DFT results

The band of the O-H stretch of hydrogen-bonded OH bonded to Si (the 3rd highest in wavenumber of 3 such; one mode per cell) at the reacting site after the step O-H* + SiMe3(NMe2) → O-SiMe2(NMe2)* + CH4 on amorphous SiO2 with 4.1 OH per nm² (1.5 nm² cell) was studied in PBEsol (remark: one small patch, and a learned potential made the glass; the product may have lower forms), where its average length of the bonds undergoing the stretching vibration equals 1.117 Å.